PET-OMAD-S (machine-learned potential) predicts that Ge3SnSi2N8 in No. 166 has an elastic modulus C44 of 161.9 GPa, a highest zone-center phonon frequency of the computed cell of 835.8 cm^-1, an energy of mixing ΔE_mix (reference states: Ge3Si3N8 and Ge3Sn3N8, both in space group R-3m) of 84.51 meV/atom, a ν_VRH of 0.207, a H_V (empirical estimate) of 26.39 GPa and an aggregate compressional wave velocity V_P of 8.847 km/s.
PET-OMat-S (machine-learned potential) gives Ga4PAs2Sb in P-42m an elastic modulus C44 of 48.12 GPa, a ν_VRH of 0.232, a H_V (empirical estimate) of 5.650 GPa, an aggregate compressional wave velocity V_P of 4.673 km/s, an isotropic aggregate V_S of 2.759 km/s and a θ_D from elastic constants of 313.1 K.
MACE-MPA-0 (machine-learned potential) predicts that Mn3Zn2Al in No. 123 has an elastic modulus C44 of 112.3 GPa.
EAM (force field) predicts that NiAgAl2 in No. 160 (remark: doubtful: it relaxed to a cell whose proportions differ from the given one's by over 8%) has an elastic modulus C44 of 32.55 GPa, a ν_VRH of 0.348, an aggregate compressional wave velocity V_P of 5.127 km/s, an isotropic aggregate V_S of 2.475 km/s and a θ_D from elastic constants of 332.2 K.
PET-MAD-S 1.6 (machine-learned potential) gives InAlCTe in No. 160 an elastic modulus C44 of 10.88 GPa.
SevenNet-l3i5+D3(BJ) (machine-learned potential) predicts that In2Ga2SSe3 in No. 156 has an elastic modulus C44 of 6.42 GPa.
SevenNet-l3i5+D3(BJ) (machine-learned potential) gives BiSbSeTe2 in No. 160 an elastic modulus C44 of 22.79 GPa and a ν_VRH of 0.302.
SevenNet-l3i5+D3(BJ) (machine-learned potential) predicts that LuScNi2Sb2 in No. 160 has an elastic modulus C44 of 46.05 GPa, a ν_VRH of 0.347, an aggregate compressional wave velocity V_P of 4.578 km/s, an isotropic aggregate V_S of 2.215 km/s and a θ_D from elastic constants of 277.3 K.
MACE-MPA-0 (machine-learned potential) predicts that ordered Ta0.5Nb0.5C in No. 123 has an elastic modulus C44 of 165.3 GPa.
Stillinger-Weber (force field) gives Hg4ZnSe5 in R3m an elastic modulus C44 of 16.50 GPa, a ν_VRH of 0.338, an aggregate compressional wave velocity V_P of 3.227 km/s, an isotropic aggregate V_S of 1.597 km/s and a θ_D from elastic constants of 178.0 K.
SevenNet-0 (machine-learned potential) gives ZnGeN2 in No. 160 an elastic modulus C44 of 58.18 GPa.
MACE-MPA-0+D3(BJ) (machine-learned potential) gives Bi3TeSe2 in No. 156 an elastic modulus C44 of 23.84 GPa and a ν_VRH of 0.310.
PET-OMat-S (machine-learned potential) gives NbCrAlC in No. 187 an elastic modulus C44 of 119.4 GPa, a ν_VRH of 0.230, an aggregate compressional wave velocity V_P of 7.088 km/s, an isotropic aggregate V_S of 4.199 km/s and a θ_D from elastic constants of 586.9 K.
PET-MAD-S 1.6 (machine-learned potential) gives NbVN2 in No. 156 an elastic modulus C44 of 26.32 GPa.
MACE-MPA-0 (machine-learned potential) predicts that ordered Mg0.5Zn0.5O in No. 115 has an elastic modulus C44 of 70.34 GPa.
PET-OMat-S (machine-learned potential) gives InGaAsBi in No. 160 an elastic modulus C44 of 19.74 GPa, a ν_VRH of 0.266, an aggregate compressional wave velocity V_P of 3.391 km/s, an isotropic aggregate V_S of 1.915 km/s and a θ_D from elastic constants of 200.7 K.